Calculated properties

wurtzite beryllium oxide in P63mc, No. 186, interstitial P atom, with the pure elements as reservoirs
functional: r2SCAN with HSE06 band edges
remark: a lower state may be missing; not checked against measurements
energy of defect formation with the Fermi level at the gap centre: 11.41 eV
defect charge state q (EF at midgap): 0.00 e

zinc-blende boron phosphide, Na-on-B substitution, with the pure elements as reservoirs
functional: hybrid DFT (HSE06)
remark: not converged with the cell's size; not checked against measurements
energy of defect formation with the Fermi level at the gap centre: 6.79 eV
defect charge state q (EF at midgap): 0.00 e
defect formation energy ΔHD,q (q = 0, EF = EV): 6.79 eV

zinc-blende aluminum phosphide, interstitial Si atom, with the pure elements as reservoirs
functional: hybrid DFT (HSE06)
remark: a lower state may be missing; not checked against measurements
energy of defect formation with the Fermi level at the gap centre: 3.91 eV
defect charge state q (EF at midgap): 2 e
defect formation energy ΔHD,q (q = +2, EF = EV): 1.63 eV
defect formation energy ΔHD,q (q = +1, EF = EV): 3.03 eV
defect formation energy ΔHD,q (q = 0, EF = EV): 4.57 eV

monoclinic HfZrO4 (HZO) in P21, No. 4, interstitial Na atom, an ordered alloy, with the pure elements as reservoirs
functional: r2SCAN with HSE06 band edges
remark: a lower state may be missing; not checked against measurements
energy of defect formation with the Fermi level at the gap centre: 2.02 eV
defect charge state q (EF at midgap): 1 e

α-Si3N4 in P31c, Sc on Si's site, on the 6c site with 4 N neighbours at a mean 1.74 Å, with the pure elements as reservoirs
functional: r2SCAN with HSE06 band edges
remark: not converged with the cell's size; not checked against measurements
energy of defect formation with the Fermi level at the gap centre: -0.09 eV
defect charge state q (EF at midgap): -1 e

4H-SiC in P63mc, interstitial P, with the pure elements as reservoirs
functional: r2SCAN with HSE06 band edges
remark: a lower state may be missing; not checked against measurements
energy of defect formation with the Fermi level at the gap centre: 8.66 eV
defect charge state q (EF at midgap): 1 e

wurtzite CdS in P63mc, Al on Cd's site, with the pure elements as reservoirs
functional: hybrid DFT (HSE06)
remark: not checked against measurements
energy of defect formation with the Fermi level at the gap centre: -1.58 eV
defect charge state q (EF at midgap): 1 e
defect formation energy ΔHD,q (q = +1, EF = EV): -2.69 eV

alpha-germanium telluride in R3m, No. 160, interstitial Ti atom, with the pure elements as reservoirs
functional: r2SCAN+rVV10 with HSE06 band edges
remark: a lower state may be missing; not checked against measurements
energy of defect formation with the Fermi level at the gap centre: 0.40 eV
defect charge state q (EF at midgap): 2 e